Calculated properties

Calculations on tetragonal Ir₂BaGe₂ (I4/mmm, no. 139) (spin-unpolarized) with r²SCAN yield an average volume per atom of 21.4 Å^3/atom.

Calculations on tetragonal Ca₃Li₄F₁₀ (I4/mmm, no. 139) with r²SCAN yield an average volume per atom of 11.1 Å^3/atom.